Calculated properties

substitutional fluorine impurity (F_O) in amorphous InGaZnO₄, host O site with Zn/Ga/In/In neighbours originally at 1.97/2.01/2.11/2.54 Å
functional: DD-PBE0
remark: a learned potential made the glass; not checked against measurements; one site in one model; includes a lasting rearrangement of the glass; a lower form of another sort isn't counted
transition level below conduction band (+1/-1): -0.42 eV